Computed values

Q: What does r2SCAN on r2SCAN+rVV10 geometries give for a surface Ru atom (bonded to H and 9 Ru, and to C of the adsorbate; level with the adsorbate-free surface's top heavy atom) beside the adsorbed product of the step AlMe3 → AlMe2* + Me* on pristine Ru(0001) (coverage 0.99 per nm²) (remark: the product may have lower forms)?
A: The ground-state Bader charge of Ru is 0.04 e and the QTAIM charge of Ru in the presence of the core hole, including the hole's charge is -0.24 e.

Task: estimate the r2SCAN result for Ru diffusing by the vacancy mechanism in MoSi2 (molybdenum disilicide) [#139] (on Mo's site, paired with a vacancy of Mo).
Answer: net Bader charge of the Ru atom in the transition state -0.78 e, transition-state ruthenium magnetic moment 0.0 Bohr magnetons, relaxation volume ΔV_rel at the transition state 5.6 Å³, shortest Ru-Si interatomic distance at the saddle point 2.53 Å and shortest Ru-Mo interatomic distance at the saddle point 3.10 Å

Task: estimate the r2SCAN result for a Ru(Ti) center in TiAl3 (titanium trialuminide) [#139].
Answer: Bader charge on Ru -2.59 e, magnetic moment on the Ru atom 0.0 Bohr magnetons, defect relaxation volume -7.3 Å³ and nearest Ru–Al separation 2.66 Å

Task: estimate the r2SCAN result for an extra Ru atom in borophosphosilicate glass with three B and two P to 14 Si (charge +3, mean over cells' lowest sites) (remark: the glass is a bond-switching model).
Answer: Bader charge of Ru 1.60 e and total spin magnetic moment 2 Bohr magnetons

Q: What does r2SCAN on r2SCAN+rVV10 geometries give for a surface Ru atom (bonded to 6 Al and 4 Ru, and to O of the adsorbate; 0.1 Å above the adsorbate-free surface's top heavy atom) beside intact adsorbed MoOCl4 on clean RuAl(110) slab (coverage 1.00 per nm²) (remark: at best metastable, as a reacted form is lower)?
A: The ground-state Bader charge of Ru is -1.18 e and the QTAIM charge of Ru in the presence of the core hole, including the hole's charge is -1.11 e.

Task: estimate the r2SCAN result for ruthenium in place of an titanium atom in amorphous Ti42Si8N50 (mean over sites) (remark: a learned potential made the glass).
Answer: Bader charge of Ru 0.32 e, volume enclosed by the zero-flux surfaces around Ru 15.8 Å³, magnetic moment on Ru 0.0 Bohr magnetons and NN distance around Ru 2.04 Å

Task: estimate the r2SCAN+rVV10 result for one Ru atom on a substrate-free 1T-HfSe2 single layer with an isolated Se vacancy in the upper atomic plane of Se (where it lands from above).
Answer: Bader charge of Ru -0.54 e, Hirshfeld spin moment of Ru 1.60 Bohr magnetons, total spin magnetic moment 2 Bohr magnetons, closest Ru–Hf distance 2.56 Å and closest Ru–Se distance 2.73 Å

Task: estimate the r2SCAN result for Ru on Si's site in TaSi2 [P6222].
Answer: Bader charge on Ru -0.81 e, magnetic moment on the Ru atom 0.0 Bohr magnetons, defect relaxation volume 4.2 Å³, nearest Ru–Si separation 2.51 Å and nearest Ru–Ta separation 2.66 Å

Q: What does r2SCAN give for Ru diffusing by the vacancy mechanism in Re (rhenium) [#194] (on Re's site, paired with a vacancy of Re)?
A: The net atomic charge of Ru from Bader analysis, lowest-energy state is -0.27 e, the m_Ru, lowest-energy state is 0.0 Bohr magnetons, the defect relaxation volume in the ground state is -5.9 Å³ and the minimum Ru-Re distance in the ground state is 2.70 Å.

Q: What does r2SCAN+rVV10 give for one Ru atom on free-standing graphene with a six-atom hole (one ring) whose 6 rim atoms each carry one H (where it lands)?
A: The Bader charge of Ru is 0.48 e, the Hirshfeld spin moment of Ru is 1.71 Bohr magnetons, the total spin magnetic moment is 2 Bohr magnetons and the closest Ru–C distance is 2.14 Å.

Task: estimate the r2SCAN on r2SCAN+rVV10 geometries result for a Ru atom (bonded to 7 C) of intact adsorbed tricarbonyl(2,3-dimethylbutadiene)ruthenium on hydroxylated monoclinic HfO2(-111), with 2.3 terminal OH and 2.3 bridging OH per nm² (coverage 0.76 per nm²).
Answer: ground-state Bader charge of Ru 0.75 e, QTAIM charge of Ru in the presence of the core hole, including the hole's charge 0.37 e and Bader electron gain ΔN of the adsorbate in response to core ionization (overestimates the transferred charge) 0.08

Q: What does r2SCAN give for Ru migration by the vacancy mechanism in WSi2 [I4/mmm] (on W's site, paired with a vacancy of W)?
A: The net Bader charge of the Ru atom in the transition state is -0.75 e, the transition-state ruthenium magnetic moment is 0.0 Bohr magnetons, the relaxation volume ΔV_rel at the transition state is 6.6 Å³, the shortest Ru-Si interatomic distance at the saddle point is 2.54 Å and the shortest Ru-W interatomic distance at the saddle point is 3.11 Å.

Task: estimate the r2SCAN+rVV10 result for single Ru adatom on a free-standing pristine 1T-PtSe2 monolayer (where it lands).
Answer: Bader charge of Ru 0.35 e, Hirshfeld spin moment of Ru 1.50 Bohr magnetons, total spin magnetic moment 2 Bohr magnetons, closest Ru–Se distance 2.33 Å and closest Ru–Pt distance 2.63 Å

Q: What does r2SCAN on r2SCAN+rVV10 geometries give for a Ru atom (bonded to 4 O) of gaseous ruthenium tetroxide (RuO4) (isolated molecule)?
A: The ground-state Bader charge of Ru is 2.21 e and the QTAIM charge of Ru in the presence of the core hole, including the hole's charge is 1.74 e.

Q: What does r2SCAN+rVV10 give for one Ru atom on a free-standing trigonal-prismatic (1H) WSe2 monolayer missing one Se atom from its upper face (where it lands from above)?
A: The Bader charge of Ru is -0.05 e, the Hirshfeld spin moment of Ru is 1.77 Bohr magnetons, the total spin magnetic moment is 2 Bohr magnetons and the closest Ru–W distance is 2.61 Å.

Q: What does r2SCAN give for an interstitial Ru atom in amorphous hydrogenated silicon carbonitride, a-SiCN:H, containing 39 at.% H (charge 0, mean over cells' lowest sites) (remark: the glass is a bond-switching model)?
A: The Bader charge of Ru is -0.34 e and the total spin magnetic moment is 0 Bohr magnetons.

Q: What does r2SCAN on r2SCAN+rVV10 geometries give for a Ru atom (bonded to 7 C) of intact adsorbed tricarbonyl(1,3-cyclohexadiene)ruthenium on clean TiN(100) slab (coverage 0.86 per nm²)?
A: The ground-state Bader charge of Ru is 0.71 e, the QTAIM charge of Ru in the presence of the core hole, including the hole's charge is 0.32 e and the Bader electron gain ΔN of the adsorbate in response to core ionization (overestimates the transferred charge) is 0.77.

Task: estimate the r2SCAN result for Ru migration by the vacancy mechanism in ZrC [Fm-3m] (on C's site, paired with a vacancy of C).
Answer: net atomic charge of Ru from Bader analysis, lowest-energy state -1.42 e, m_Ru, lowest-energy state 0.13 Bohr magnetons, defect relaxation volume in the ground state 15.8 Å³, minimum Ru-Zr distance in the ground state 2.33 Å and minimum Ru-C distance in the ground state 2.60 Å

Task: estimate the r2SCAN result for a Ru(i) center in ZrN (zirconium nitride) [#225].
Answer: Bader charge on Ru -0.14 e, magnetic moment on the Ru atom 0.0 Bohr magnetons, defect relaxation volume 23.1 Å³, nearest Ru–N separation 2.05 Å and nearest Ru–Zr separation 2.18 Å

Q: What does r2SCAN give for amorphous Si4O5N2 with one added Ru atom (charge +1, mean over cells) (remark: a learned potential made the glass)?
A: The Bader atomic charge of Ru at the migration starting point is 0.61 e, the total magnetic moment in the initial state of migration is 3 Bohr magnetons, the nearest-neighbour distance of Ru in the initial state of migration is 2.02 Å and the strain energy of the amorphous host at the initial state of the hop is 2.50 eV.